DFT results

With PET-OMAD-S (machine-learned potential), we obtain for Hf3TiRh4As4 [P-43m] a Hill shear modulus of 58.61 GPa, a polycrystalline Young's modulus (Hill) of 157.0 GPa, a highest phonon frequency at q = 0 for the cell used in the calculation of 251.9 1/cm, a ΔH_mix relative to TiRhAs (F-43m) and HfRhAs (F-43m) of 4.033 meV/atom, a VRH Poisson's ratio of 0.339 and a speed of sound (longitudinal, polycrystalline) of 4.883 km s⁻¹. With PET-OMat-S (machine-learned potential), we obtain for Hg2As3P [Pc] a Hill shear modulus of 18.01 GPa, a polycrystalline Young's modulus (Hill) of 47.11 GPa, a highest phonon frequency at q = 0 for the cell used in the calculation of 324.0 1/cm, a ΔH_mix relative to HgP2 (Pna21) and HgAs2 (Pna21) of 20.53 meV/atom, a VRH Poisson's ratio of 0.308 and a speed of sound (longitudinal, polycrystalline) of 3.155 km s⁻¹. With DFT-PBEsol, we obtain for GaAl4As3Bi2 [R3m] a Hill shear modulus of 28.54 GPa, a polycrystalline Young's modulus (Hill) of 73.28 GPa, an elastic tensor component C11 of 98.31 GPa, an elastic tensor component C12 of 39.35 GPa, an elastic tensor component C13 of 30.58 GPa and an elastic tensor component C33 of 110.4 GPa. Calculations on ZrSi5C6 [R3] with GFN1-xTB (tight binding) yield a Hill shear modulus of 85.16 GPa, a polycrystalline Young's modulus (Hill) of 221.4 GPa, an elastic tensor component C11 of 309.6 GPa, an elastic tensor component C12 of 137.4 GPa and an elastic tensor component C13 of 109.2 GPa.